Simulation summary

Formula  Space group  Theory  Result
monoclinic Eu₂UO₅  C2/c  r²SCAN  shortest U–O bond length 2.05 Å; shortest Eu–O bond length 2.33 Å
C4H3BrO4  P-1  r2SCAN+rVV10  shortest H–O bond length 1.00 Å; shortest C–H bond length 1.08 Å; shortest C–O bond length 1.23 Å; C–C nearest-neighbor distance 1.34 Å; shortest C–Br bond length 1.87 Å
tetragonal SrCaRh₂Si₂  P4mm  r²SCAN  shortest Rh–Si bond length 2.38 Å; shortest Ca–Si bond length 3.09 Å; shortest Sr–Si bond length 3.23 Å
orthorhombic BaCoO₂Cl  Cmcm  r2SCAN+U  shortest Co–O bond length 1.83 Å; shortest Ba–O bond length 2.73 Å; shortest Ba–Cl bond length 3.18 Å
Y2Pt4InSn3  P-4m2  r²SCAN  shortest Pt–Sn bond length 2.55 Å; shortest Pt–In bond length 2.69 Å; shortest Y–Sn bond length 3.37 Å
ScHfCoCu  F-43m  r²SCAN  shortest Hf–Co bond length 2.76 Å; shortest Sc–Co bond length 2.76 Å; shortest Sc–Cu bond length 2.76 Å
Ca3Pd2Ga4  C2/m  r²SCAN  shortest Pd–Ga bond length 2.49 Å; shortest Ca–Ga bond length 3.10 Å
orthorhombic Ba₈In₂Al  Immm  r²SCAN  Ba–Ba nearest-neighbor distance 3.55 Å; shortest Ba–In bond length 3.66 Å; shortest Ba–Al bond length 3.75 Å
tetragonal Mg₃Ni₂Ag  P4/mmm  r²SCAN  shortest Mg–Ni bond length 2.62 Å; shortest Mg–Ag bond length 2.89 Å
rhombohedral LaYAs₂  R3̄m  r2SCAN+rVV10  shortest Y–As bond length 2.94 Å; shortest La–As bond length 3.05 Å
orthorhombic BaYbCdP₂  Cmc2₁  r2SCAN+rVV10  shortest Cd–P bond length 2.58 Å; shortest Yb–P bond length 2.81 Å; shortest Ba–P bond length 3.22 Å
orthorhombic Ti₂PdC  Cmcm  r²SCAN  shortest Ti–C bond length 2.08 Å; shortest Ti–Pd bond length 2.66 Å